Calculated properties

With an optimally tuned hybrid (PBE-based, with a spin-orbit correction), we obtain for chalcopyrite MgSiAs2 [I-42d] an excess of the minimum direct energy gap over E_g as predicted by the optimally tuned hybrid of 0.00 eV. With r²SCAN, we obtain for Na2FeCuAs2 [P-4m2] a maximum on-site magnetic moment of 3.19 μ_B, a magnetization of 0.00 T and an energy change from FM to the most stable non-FM ordering of -297 meV per magnetic atom. Calculations on PbI2 [Fm-3m] with GGA-PBE yield a calculated density of 6.06 g/cm³, an energy above the convex hull of competing phases of 121 meV/atom and a cohesive energy E_c of 2.41 eV per atom. As measured, PbI2 (P-3m1) has a density of 6.2 g/cm³ (300 K) and a cohesive energy of 2.02 eV per atom (heats of formation). Calculations on Mg3Se5I4 [C2] with HSE06+D3 yield a calculated electronic band gap of 2.4 eV.